Computed values

Crystal & System & Method & Remark & Bond length d(O-Hf) [angstrom] & Distance from surface O to the bonded Hf atom of the adsorbate [angstrom] & H···A hydrogen-bond length (accepted from O) [angstrom] \\
\hline
hydroxylated monoclinic HfO2(-111), with 2.3 terminal OH and 2.3 bridging OH per nm² & surface O atom (bonded to Hf, and to Hf of the adsorbate; accepting an H bond from O; level with the adsorbate-free surface's top heavy atom) beside the adsorbed product of the step O-H* + HfCp(NMe2)3 → O-Hf(C5H5)(NMe2)2* + HNMe2, coverage 0.76 per nm² & r²SCAN+rVV10 & the product may have lower forms & 2.01 & 1.94 & 1.85 \\